formula & space group & method & result \\
\hline
BaInGe$_{2}$S$_{6}$ & C2/c & r²SCAN+rVV10 & unscreened plasma frequency 2.19 eV; rms band velocity at the Fermi level 5.75 ×10⁵ m/s; ρλ 60.6 ×10⁻¹⁶ Ω m²; min. plasma freq. 0.59 eV; ω$_{p}$,max 3.69 eV; figure of merit ρλ along the optimal transport axis 21.8 ×10⁻¹⁶ Ω m² \\
strontium iridium platinum silicide Sr$_{2}$IrPt$_{3}$Si$_{4}$ & P-4m2 & DFT (r2SCAN) & unscreened plasma frequency 4.19 eV; rms band velocity at the Fermi level 5.94 ×10⁵ m/s; ρλ 17.4 ×10⁻¹⁶ Ω m²; min. plasma freq. 1.51 eV; ω$_{p}$,max 5.02 eV; figure of merit ρλ along the optimal transport axis 12.0 ×10⁻¹⁶ Ω m² \\
Zr$_{2}$CoRu intermetallic & P4/mmm & DFT (r2SCAN) & unscreened plasma frequency 5.00 eV; rms band velocity at the Fermi level 5.79 ×10⁵ m/s; ρλ 11.9 ×10⁻¹⁶ Ω m²; min. plasma freq. 4.97 eV; ω$_{p}$,max 5.05 eV; figure of merit ρλ along the optimal transport axis 11.7 ×10⁻¹⁶ Ω m² \\
YCu$_{2}$Al$_{5}$ intermetallic & Immm & DFT (r2SCAN) & unscreened plasma frequency 4.78 eV; rms band velocity at the Fermi level 7.47 ×10⁵ m/s; ρλ 17.0 ×10⁻¹⁶ Ω m²; min. plasma freq. 4.26 eV; ω$_{p}$,max 5.33 eV; figure of merit ρλ along the optimal transport axis 14.1 ×10⁻¹⁶ Ω m² \\
scandium rhodium phosphide Sc$_{4}$Rh$_{12}$P & Im-3m & DFT (r2SCAN) & unscreened plasma frequency 4.16 eV; rms band velocity at the Fermi level 3.30 ×10⁵ m/s; ρλ 10.6 ×10⁻¹⁶ Ω m² \\
MoPd$_{6}$Pt intermetallic & Amm2 & DFT (r2SCAN) & unscreened plasma frequency 3.12 eV; rms band velocity at the Fermi level 2.60 ×10⁵ m/s; ρλ 15.4 ×10⁻¹⁶ Ω m²; min. plasma freq. 2.33 eV; ω$_{p}$,max 3.74 eV; figure of merit ρλ along the optimal transport axis 11.3 ×10⁻¹⁶ Ω m² \\
LaHfPd2 & R-3m & DFT (r2SCAN) & unscreened plasma frequency 3.87 eV; rms band velocity at the Fermi level 4.18 ×10⁵ m/s; ρλ 14.5 ×10⁻¹⁶ Ω m²; min. plasma freq. 2.89 eV; ω$_{p}$,max 4.28 eV; figure of merit ρλ along the optimal transport axis 12.2 ×10⁻¹⁶ Ω m² \\
michenerite (BiPdTe) & - & r²SCAN+rVV10 & unscreened plasma frequency 3.48 eV; rms band velocity at the Fermi level 5.00 ×10⁵ m/s; ρλ 21.6 ×10⁻¹⁶ Ω m² \\
Ba$_{2}$AgGa$_{2}$ intermetallic & C2/m & DFT (r2SCAN) & unscreened plasma frequency 1.79 eV; rms band velocity at the Fermi level 2.63 ×10⁵ m/s; ρλ 44.0 ×10⁻¹⁶ Ω m²; min. plasma freq. 1.29 eV; ω$_{p}$,max 2.09 eV; figure of merit ρλ along the optimal transport axis 33.4 ×10⁻¹⁶ Ω m² \\
Sr$_{5}$Ca$_{2}$Bi$_{5}$ intermetallic & C2/m & r²SCAN+rVV10 & unscreened plasma frequency 1.96 eV; rms band velocity at the Fermi level 4.76 ×10⁵ m/s; ρλ 67.5 ×10⁻¹⁶ Ω m²; min. plasma freq. 0.17 eV; ω$_{p}$,max 3.38 eV; figure of merit ρλ along the optimal transport axis 22.9 ×10⁻¹⁶ Ω m² \\
calcium nickel antimonide CaNi$_{4}$Sb$_{12}$ & Im-3 & DFT (r2SCAN) & unscreened plasma frequency 3.41 eV; rms band velocity at the Fermi level 3.82 ×10⁵ m/s; ρλ 18.1 ×10⁻¹⁶ Ω m² \\
calcium manganese carbide Ca$_{2}$Mn$_{2}$C$_{3}$ & C2/m & DFT (r2SCAN) & unscreened plasma frequency 2.16 eV; rms band velocity at the Fermi level 2.74 ×10⁵ m/s; ρλ 30.5 ×10⁻¹⁶ Ω m²; min. plasma freq. 1.14 eV; ω$_{p}$,max 3.13 eV; figure of merit ρλ along the optimal transport axis 15.3 ×10⁻¹⁶ Ω m² \\
Sr$_{4}$Au$_{3}$Sn intermetallic & Pmm2 & DFT (r2SCAN) & unscreened plasma frequency 3.14 eV; rms band velocity at the Fermi level 4.16 ×10⁵ m/s; ρλ 24.1 ×10⁻¹⁶ Ω m²; min. plasma freq. 2.24 eV; ω$_{p}$,max 3.90 eV; figure of merit ρλ along the optimal transport axis 16.1 ×10⁻¹⁶ Ω m² \\
La3P2 & R-3m & r²SCAN+rVV10 & unscreened plasma frequency 1.90 eV; rms band velocity at the Fermi level 3.48 ×10⁵ m/s; ρλ 48.2 ×10⁻¹⁶ Ω m²; min. plasma freq. 0.83 eV; ω$_{p}$,max 2.25 eV; figure of merit ρλ along the optimal transport axis 34.1 ×10⁻¹⁶ Ω m² \\
BaSrAuGa intermetallic & Amm2 & DFT (r2SCAN) & unscreened plasma frequency 3.07 eV; rms band velocity at the Fermi level 3.86 ×10⁵ m/s; ρλ 23.0 ×10⁻¹⁶ Ω m²; min. plasma freq. 1.80 eV; ω$_{p}$,max 4.12 eV; figure of merit ρλ along the optimal transport axis 15.1 ×10⁻¹⁶ Ω m² \\
Ho$_{4}$Co$_{3}$Ga$_{16}$ intermetallic & P4/mmm & DFT (r2SCAN) & unscreened plasma frequency 2.74 eV; rms band velocity at the Fermi level 5.67 ×10⁵ m/s; ρλ 39.3 ×10⁻¹⁶ Ω m²; min. plasma freq. 1.55 eV; ω$_{p}$,max 3.18 eV; figure of merit ρλ along the optimal transport axis 30.2 ×10⁻¹⁶ Ω m² \\
Sc$_{2}$Zn$_{4}$Al$_{3}$ intermetallic & Cmce & DFT (r2SCAN) & unscreened plasma frequency 3.90 eV; rms band velocity at the Fermi level 4.09 ×10⁵ m/s; ρλ 14.5 ×10⁻¹⁶ Ω m²; min. plasma freq. 2.98 eV; ω$_{p}$,max 4.66 eV; figure of merit ρλ along the optimal transport axis 10.4 ×10⁻¹⁶ Ω m² \\
MnCo$_{4}$ intermetallic & I4/m & DFT (r2SCAN) & unscreened plasma frequency 5.85 eV; rms band velocity at the Fermi level 4.75 ×10⁵ m/s; ρλ 9.09 ×10⁻¹⁶ Ω m²; min. plasma freq. 5.53 eV; ω$_{p}$,max 6.45 eV; figure of merit ρλ along the optimal transport axis 6.15 ×10⁻¹⁶ Ω m² \\
calcium indium tin nitride Ca$_{4}$InSnN$_{2}$ & Amm2 & DFT (r2SCAN) & unscreened plasma frequency 3.21 eV; rms band velocity at the Fermi level 6.43 ×10⁵ m/s; ρλ 34.8 ×10⁻¹⁶ Ω m²; min. plasma freq. 0.29 eV; ω$_{p}$,max 5.13 eV; figure of merit ρλ along the optimal transport axis 14.9 ×10⁻¹⁶ Ω m² \\
RuPtAl$_{2}$ intermetallic & Fm-3m & DFT (r2SCAN) & unscreened plasma frequency 4.49 eV; rms band velocity at the Fermi level 6.45 ×10⁵ m/s; ρλ 20.0 ×10⁻¹⁶ Ω m² \\
Sc3HfSi8 & Pmm2 & DFT (r2SCAN) & unscreened plasma frequency 4.55 eV; rms band velocity at the Fermi level 6.76 ×10⁵ m/s; ρλ 17.0 ×10⁻¹⁶ Ω m²; min. plasma freq. 2.61 eV; ω$_{p}$,max 5.38 eV; figure of merit ρλ along the optimal transport axis 12.4 ×10⁻¹⁶ Ω m² \\
Ti7Al & Fm-3m & DFT (r2SCAN) & unscreened plasma frequency 3.19 eV; rms band velocity at the Fermi level 2.45 ×10⁵ m/s; ρλ 12.9 ×10⁻¹⁶ Ω m²; degree of spin polarization of the current 13 % \\
Fe8Co & I4/mmm & DFT (r2SCAN) & unscreened plasma frequency 5.69 eV; rms band velocity at the Fermi level 4.40 ×10⁵ m/s; ρλ 9.06 ×10⁻¹⁶ Ω m²; min. plasma freq. 5.60 eV; ω$_{p}$,max 5.87 eV; figure of merit ρλ along the optimal transport axis 7.03 ×10⁻¹⁶ Ω m² \\
Ba$_{2}$Au$_{5}$Ga$_{3}$ intermetallic & P-4m2 & DFT (r2SCAN) & unscreened plasma frequency 4.06 eV; rms band velocity at the Fermi level 6.84 ×10⁵ m/s; ρλ 21.6 ×10⁻¹⁶ Ω m²; min. plasma freq. 2.51 eV; ω$_{p}$,max 4.64 eV; figure of merit ρλ along the optimal transport axis 16.8 ×10⁻¹⁶ Ω m² \\